First-principles data

Task: estimate the r²SCAN on r²SCAN+rVV10 geometries result for a surface Si atom (bonded to O and 2 C, and to Si of the adsorbate; 1.4 Å below the adsorbate-free surface's top heavy atom) beside reacted SiF2 (turned into CH3F2Si (with CH3 from the slab, on Si)) on α-cristobalite SiO2(101) slab terminated by 2.4 Me3SiO and 2.4 OH groups per nm² of surface (coverage 0.61 per nm²) (remark: one of several forms of this termination; other products may be lower).
Answer: ground-state Bader charge of Si 2.47 e and Si Bader charge (core-hole state, incl. hole charge) 1.34 e

Q: What does r²SCAN on r²SCAN+rVV10 geometries give for a Si atom (in a molecule with no bond to the surface; bonded to 4 O) of intact adsorbed Si(OEt)4 on (0001) face of beta-Si3N4 bearing 6.0 NH2 and 6.0 NH species per square nanometre (coverage 0.67 per nm²)?
A: The ground-state Bader charge of Si is 3.19 e, the Si Bader charge (core-hole state, incl. hole charge) is 3.41 e and the screening electrons gained by the adsorbate with the core hole (Bader count, which overstates charge transfer) is 0.05.

Q: What does r²SCAN on r²SCAN+rVV10 geometries give for a surface Si atom (bonded to Cl and 2 Si, and to F of the adsorbate; 1.9 Å below the adsorbate-free surface's top heavy atom; one of 2 alike) beside reacted SF4 (split into F2S (with no bond to the surface) and 2 × F (on Si)) on Si(100)-(2×1), with one Cl on each dimer atom (coverage 0.85 per nm²) (remark: other products may be lower)?
A: The ground-state Bader charge of Si is 1.33 e, the Si Bader charge (core-hole state, incl. hole charge) is 0.61 e and the range (max − min) of Si 2p3/2 shifts over like atoms in the initial-state approximation is 0.09 eV.

Task: estimate the r2SCAN result for SiC (space group P63mc) (wurtzite structure).
Answer: net Bader charge of Si on the site with 4 C nearest neighbors 2.77 e and net Bader charge of C on the site with 4 Si nearest neighbors -2.77 e